amorphous Ni₅₀Ti₂₈B₂₂ / DFT (r2SCAN) (remark: a learned potential made the glass; this method failed its lab check) / thermal conductivity (electronic + lattice) at 300 K 4.29 W/mK / electronic thermal conductivity κ_e at T = 300 K 3.50 W/mK / phononic thermal conductivity k_ph at 300 K 0.79 W/mK
amorphous W₅₀Nb₁₂B₃₈ / DFT (r2SCAN) (remark: a learned potential made the glass; this method failed its lab check) / thermal conductivity (electronic + lattice) at 300 K 4.77 W/mK / electronic thermal conductivity κ_e at T = 300 K 4.27 W/mK / phononic thermal conductivity k_ph at 300 K 0.50 W/mK
amorphous Zr67W28Al5 / DFT (r2SCAN) (remark: a learned potential made the glass; some cells are partly ordered; this method failed its lab check) / thermal conductivity (electronic + lattice) at 300 K 5.57 W/mK / electronic thermal conductivity κ_e at T = 300 K 5.03 W/mK / phononic thermal conductivity k_ph at 300 K 0.54 W/mK
amorphous Ta₅₀B₂₂N₂₈ / DFT (r2SCAN) (remark: a learned potential made the glass; this method failed its lab check) / thermal conductivity (electronic + lattice) at 300 K 3.36 W/mK / electronic thermal conductivity κ_e at T = 300 K 2.84 W/mK / phononic thermal conductivity k_ph at 300 K 0.51 W/mK
amorphous Ni₅₄Ta₄₀P₆ / DFT (r2SCAN) (remark: a learned potential made the glass; some cells are partly ordered; this method failed its lab check) / thermal conductivity (electronic + lattice) at 300 K 4.85 W/mK / electronic thermal conductivity κ_e at T = 300 K 4.32 W/mK / phononic thermal conductivity k_ph at 300 K 0.53 W/mK
amorphous Ca₆₄Ti₂₆La₁₀ / DFT (r2SCAN) (remark: a learned potential made the glass; the alloy has partly unmixed; this method failed its lab check) / thermal conductivity (electronic + lattice) at 300 K 5.27 W/mK / electronic thermal conductivity κ_e at T = 300 K 4.93 W/mK / phononic thermal conductivity k_ph at 300 K 0.35 W/mK
amorphous Ni63Si28Cu9 / DFT (r2SCAN) (remark: a learned potential made the glass; some cells are partly ordered; this method failed its lab check) / thermal conductivity (electronic + lattice) at 300 K 7.16 W/mK / electronic thermal conductivity κ_e at T = 300 K 6.33 W/mK / phononic thermal conductivity k_ph at 300 K 0.83 W/mK
amorphous Nb₃₀Cu₂₀Ni₂₀Ti₁₅Zr₁₅ / DFT (r2SCAN) (remark: a learned potential made the glass; this method failed its lab check) / thermal conductivity (electronic + lattice) at 300 K 5.53 W/mK / electronic thermal conductivity κ_e at T = 300 K 4.82 W/mK / phononic thermal conductivity k_ph at 300 K 0.72 W/mK